Formula & Symmetry & Theory & Result \\
\hline
BaSr3Mg2Sb4 & Cm & LDA & heat of formation -0.96 eV/atom \\
TaNi6Sn & P4/mmm & HSE06 & calculated Eg 0.00 eV \\